Simulation summary

When the reaction OH* + APTES → C9H22NO3Si* + H2O (APTES = (3-aminopropyl)triethoxysilane) on methylated a-SiO2 (SiOCH model) with 2.8 Si-CH3 and 1.4 OH per nm² (1.45 nm² surface unit cell) is calculated with r2SCAN+rVV10 (remark: one patch of a glass that a learned potential made; the slab may have a lower form), the H–O separation at the saddle point for the bond that forms is 1.21 angstrom, the Si–N separation at the saddle point for the bond that forms is 1.83 angstrom, the N–H separation at the saddle point for the bond that breaks is 1.31 angstrom, the Si–O separation at the saddle point for the bond that breaks is 1.93 angstrom and the minimum possible magnitude of the transition state's imaginary frequency is 1090 cm-1.
We ran RPBE on HBr on p(2×1)-O/Mo(110), 0.5 ML O in threefold hollows (coverage 0.89 per nm², reacted: split into Br (on Mo) and H (on Mo), 1 Br-H bond opened) and found that its length of the shortest adsorbate-to-surface Br-Mo bond is 2.67 angstrom.
When the reaction [C2H5O]* + Ru(EtCp)2 → EtCp* + [C2H5O]Ru(EtCp) (Ru(EtCp)2 = bis(ethylcyclopentadienyl)ruthenium) at a full inhibitor layer of ethanol (bound by EtOH + OH* → C2H5O* + H2O; 4.1 per nm²), less one molecule per cell, on amorphous TiO2 with 4.1 OH/nm² (1.46 nm² slab cell, gas phase at 10 Pa) is calculated with transition-state theory on rev-vdW-DF2//r2SCAN+rVV10 (remark: not checked against measurements; from a constrained structure, not a true saddle; one patch of a glass that a learned potential made; the constraint may raise the top; the products lie above the transition state; the separated products may be too high; with estimated vibrations), the log10(r_net / s⁻¹) per site at 150 °C, competing reactions neglected is -25.9, the log10(r_net / s⁻¹) per site at 250 °C, competing reactions neglected is -21.3 and the log10(r_net / s⁻¹) per site at 350 °C, competing reactions neglected is -18.1.
When CuBe in Pm-3m is calculated with RPBE (remark: not checked against measurements), the ρλ at constant λ is 6.56 ×10⁻¹⁶ Ω m².